Q: What does GGA-PBEsol give for the (001) face of Ba2MoO4 [I4/mmm] (6.7 Å slab)?
A: The surface energy is 0.5 J/m².